DFT results

compound; system; functional; remark; shortest bond length Hf-O [Å]; longest bond length Hf-O [Å]
bare m-HfO2(001) surface; "surface Hf atom (bonded to 6 O; 0.9 Å below the adsorbate-free surface's top heavy atom) beside reacted SiH3(NiPr2) (split into C6H16NSi (on Hf and O) and H (on Hf)), coverage 0.95 per nm²"; r²SCAN+rVV10; "the surface is metastable, as it has a lower form; other products may be lower"; 2.04; 2.27